According to r2SCAN, on the structure from r2SCAN, of the electrons alone, at long wavelengths, VO(AsO4) (P21/c) has a refractive index from the r2SCAN meta-GGA of 2.045 and a Δn (r2SCAN) of 0.413.